Calculated properties

CoPtCu10 in C2/m | TM (remark: doubtful: it includes the strain energy of another functional's geometry) | energy of mixing from PtCu5 and CoCu5 in the Cmmm structure 0.997 meV/atom